{"compound": "distorted cubic TaN(100) without adsorbates", "system": "surface Ta atom (bonded to 5 N, and to 2 C of the adsorbate; 0.6 Å below the adsorbate-free surface's top heavy atom; one of 2 alike) beside intact adsorbed benzene, adsorption density 0.65 nm⁻²", "method": "r2SCAN+rVV10", "remark": "the thin slab distorts; the surface is metastable, as it has a lower form", "shortest bond length Ta-N [Å]": 2.20, "longest bond length Ta-N [Å]": 2.34, "bond length Ta-C (to the adsorbate) [Å]": 2.68}